compound  symmetry  system  functional  remark  result
ScInSe2  P-3m1  -  PET-MAD-S 1.6 (machine-learned potential)  -  elastic constant C44 14.13 GPa; Poisson's ratio (Hill average) 0.269; longitudinal speed of sound in a polycrystal 3.580 km/s; transverse speed of sound in a polycrystal 2.013 km/s; elastic Debye temperature 224.9 K
monoclinic Cs₃KAg₂P₂  Pm  -  r2SCAN  -  bulk modulus 20 GPa
FeCo10Ni  Pmm2  at 15 GPa  PBEsol  -  volume 10 Å³ per atom
tetragonal MnRh₅Cu₂  I4/mmm  -  r2SCAN+rVV10  -  density of states within about 0.2 eV of the Fermi level 1.104 states/eV per atom; spin polarisation near the Fermi level 39.70 %; largest spin moment on one atom 3.693 μB
rhombohedral LiLa₂FeO₆  R3̄  +1.5% strain applied along the [0001] axis  HSE06  not the ground state  lattice constant a 5.426 Å; lattice constant c 13.25 Å; density 6.439 g/cm³; mean distance to the nearest neighbour 1.975 Å; shortest distance from O to its first shell of neighbours 1.833 Å; longest distance from O to its first shell of neighbours 2.039 Å
monoclinic XeC₂O₄F₂  C2/m  at 1.5 gigapascals  HSE06+D3(BJ)  doubtful  hole mass (harmonic mean over directions) 4.496 m_e
trigonal InGa₅P₂Bi₄  P3m1  -  MACE-MPA-0 (machine-learned potential)  -  shear modulus (Hill average) 13.08 GPa; Young's modulus (Hill average) 35.76 GPa; elastic constant C11 57.75 GPa; elastic constant C12 35.31 GPa; elastic constant C13 34.92 GPa; elastic constant C33 84.68 GPa
Ta5VIrSb  Pmm2  -  SevenNet-l3i5 (machine-learned potential)  -  bulk modulus 192 GPa
orthorhombic HfSi₂O₆  C222  at 5 gigapascals  optB88-vdW  doubtful  hole mass (harmonic mean over directions) 1.753 m_e
TiW2AlC2  P63/mmc  +1.5% biaxial strain in the (0001) plane  r2SCAN  -  density of states within about 0.4 eV of the Fermi level 0.417 states/eV per atom; energy relative to the unstrained cell 8.158 meV/atom; mean in-plane stress, positive in tension 6.988 GPa
rhombohedral Pt₂CuAl₄  R3̄m  -  MACE-MPA-0 (machine-learned potential)  -  bulk modulus 137 GPa
orthorhombic SrFeN₂  Cmce  +1.5% (100) biaxial strain  PBEsol+DMFT  -  largest lasting moment of a d shell in the paramagnet 0.632 μB; largest instantaneous moment of a d shell 1.970 μB; mass enhancement of the quasiparticles 1.625